Calculations on S in place of one Mo atom in the top plane of the Mo(110) surface (S relaxes off the site) with rev-vdW-DF2 (remark: this method missed its lab check on pure metals) yield a substitution energy (S taken from gaseous H2S minus H2, Mo returned to solid Mo) of -1.76 eV and a segregation energy (from the like site 4.4 Å deep, negative if this site is favored) of -2.68 eV. With CCSD(T)//ωB97X-D3(BJ), we obtain for the gas-phase dissociative ionization e⁻ + SiH3(SMe) → SiH3 + SMe⁺ + 2 e⁻ (remark: not checked against measurements) a thermochemical threshold energy at 0 K of 12.78 eV. With ωB97X-D3(BJ), we obtain for gaseous Ni(acac)2 (name: bis(acetylacetonato)nickel) (remark: a ground state's spin is unsure) a zero-point energy of 6.227 eV. Calculations on Be-doped m-Hf₀.₅Zr₀.₅O₂ (P21/c), 9.38 cat% Be, with 4.69% compensating O vacancies (fully relaxed, single Zr₁₅Hf₁₄Be₃O₆₁ SQS) with HSE yield a mean static permittivity (at fixed strain) of 16.8, a lowest principal static permittivity (at fixed strain) of 15.0, a middle principal static permittivity (at fixed strain) of 17.3 and a highest principal static permittivity (at fixed strain) of 18.2. Calculations on the reaction SiH3(nBu) → SiH2(nBu)* + H* (SiH3(nBu) = butylsilane) on clean copper (111) surface (surface cell area 0.88 nm², p = 10 Pa) with transition-state theory on optB88-vdW//r²SCAN+rVV10 (remark: r2SCAN+rVV10 missed its lab check on sticking probabilities; assumes that the H is carried off; no saddle was found) yield a log10 of the net rate per site in s⁻¹, ignoring competing reactions (150 °C) of 4.4, a log10 of the net rate per site in s⁻¹, ignoring competing reactions (250 °C) of 4.4, a log10 of the net rate per site in s⁻¹, ignoring competing reactions (350 °C) of 4.3 and a log10 of the net rate per site in s⁻¹, ignoring competing reactions (450 °C) of 4.3. Calculations on Ti on Se's site in free-standing monolayer 2H-WSe2 with HSE (remark: such values missed their lab check) yield a transition level above valence band (+1/0) of 0.22 eV, a transition level below conduction band (+1/0) of 1.85 eV and a transition level relative to the vacuum level (+1/0) of -5.25 eV. Calculations on the gas-phase reaction MnBr(CO)5 → MnBr(CO)4 + CO with PBE0-D3(BJ) (remark: this method missed its lab check) yield a bond dissociation enthalpy at 298 K of 125.7 kJ/mol and a reaction entropy at 298 K and 1 bar of 167 J/(mol K). Calculations on the reaction GeH3* → GeH* + H2(g) (elimination from an adsorbed fragment; the group's H leaves with one of its own H atoms) at two bonded surface atoms (Ge-GeH3 and Ge-H) on Ge(110) surface with all other surface sites capped by H (surface cell area 1.36 nm²) with ωB97M-V//r²SCAN+rVV10 with a CCSD(T) cluster correction (remark: not checked against measurements; a higher saddle may lie on the way; a lower path may exist; the saddle covers only part of the step; the surface rearranged as it relaxed) yield an activation barrier of 1.92 eV and a reverse barrier (from the adsorbed products) of 0.44 eV. With r²SCAN+rVV10 with HSE06 band edges + a hydrogenic model with r²SCAN's band mass, we obtain for interstitial Na in In4AsP3 (P-43m) (an ordered alloy) (remark: a lower state may be missing) a transition level above valence band (+1/0) of 1.14 eV and a transition level below conduction band (+1/0) of 0.01 eV. Calculations on an F atom (bonded to Si; one of 2 alike) of intact adsorbed SiF2 on (0001) face of beta-Si₃N₄ bearing 6.0 NH₂ and 6.0 NH species per square nanometre (adsorbed at an areal density of 0.67/nm²) with PBEsol ΔSCF on r²SCAN+rVV10 geometries (remark: not checked against measurements; at best metastable, as a reacted form is lower) yield a core-level F 1s binding-energy shift (relative to F bonded to Si in gaseous SiF2) of -3.94 eV. With scalar-relativistic r²SCAN, we obtain for the Zr + La system (two neutral atoms in free space) (lowest-energy state found, separate α and β spatial orbitals) a net number of unpaired spins (0.35 Å apart) of 1, a net number of unpaired spins (0.4 Å apart) of 1, a net number of unpaired spins (0.45 Å apart) of 3, a net number of unpaired spins (0.5 Å apart) of 3, a net number of unpaired spins (0.6 Å apart) of 1 and a net number of unpaired spins (0.7 Å apart) of 3. Calculations on the reaction F* + H* → HF(g) (recombinative desorption) at an atom of a step's edge and a top atom bonded to it (Si-F and C-H) on 4H-SiC(0001̄) with bilayer-height steps and H termination away from the reaction site (surface cell area 2.62 nm²) with ωB97M-V//r²SCAN+rVV10 (remark: not checked against measurements) yield a reaction energy (to the separated products) of 4.49 eV, a reaction energy (to the adsorbed products, before desorption) of 4.20 eV and a desorption energy of the gaseous product of 0.29 eV. Calculations on the reaction AlMe2(OiPr) → AlMe(OiPr)* + Me* (AlMe2(OiPr) = isopropoxodimethylaluminium) at a full inhibitor layer of bis(dimethylamino)dimethylsilane (bound by SiMe2(NMe2)2 → SiC4H12N* + C2H6N*; 1.3 per nm²) on clean tungsten (110) surface (surface cell area 1.48 nm², p = 10 Pa) with transition-state theory on optB88-vdW//r²SCAN+rVV10 (remark: not checked against measurements; from a constrained structure, not a true saddle; the inhibitors move aside, over an unknown barrier; the top may be a constrained point on the way into the layer; with estimated vibrations) yield a log10 of the rate constant of the reaction from the adsorbed state in s⁻¹ (250 °C) of -6.1. With TASK on r²SCAN geometries, we obtain for the F-43m SiGe host with boron incorporated at 3.12% of the germanium lattice positions (7.3×10²⁰ cm⁻³) (non-SOC calculation, ordered alloy host at its undoped r2SCAN lattice constants, periodic neutral impurity array) (remark: not checked against measurements) a Fermi level below the valence band edge (undoped host with as many holes in jellium) of 0.329 eV. With r²SCAN+rVV10, we obtain for initially bare MgO(100), after adsorbing 0.7 HCl per nm² (1.41 nm² cell) (remark: from a provisional projection) a mean Cl-Mg ICOHP (added Cl bonded to 1 Mg) of -1.25 eV and a mean Cl-Mg bond order ICOBI (added Cl bonded to 1 Mg) of 0.16. Calculations on the gas-phase dissociation Co(EtCp)H⁺ (rearranged) → Co(EtCp)⁺ + H with ωB97M-V//ωB97X-D3(BJ) (remark: not checked against measurements) yield a dissociation energy at 0 K of 2.32 eV.